Computed values

Task: estimate the r²SCAN + SOC + Boltzmann transport with a constant mean free path result for PbPt2O4 (lead platinum oxide) (P-1, No. 2) (r2SCAN structure, axes a < b < c) (remark: the same calculation in r2SCAN missed its lab check; so anisotropic that a polycrystal's value can lie far from the mean).
Answer: apparent Hall density at T = 295 K based on the magnitude of the average R_H 2.67 ×10²² cm⁻³ and μ_Hall/ℓ (T = 295 K, MFP ℓ in nm) 0.659 cm² V⁻¹ s⁻¹

Q: What does r²SCAN on r²SCAN+rVV10 geometries give for a free-standing (001) film of 4 cation layers cut from polar orthorhombic (Pca21) HfO2 (polar axis c, with 2 H2O taken up on each face and 1 × (H⁺ taken off on the positive face and H⁺ added on the negative face) per 26 Å² cell) (remark: not checked against measurements; rough, as the bare film leaves this phase)?
A: The H2O uptake energy per cell with respect to the clean slab (negative values favor uptake) is -6.080 eV.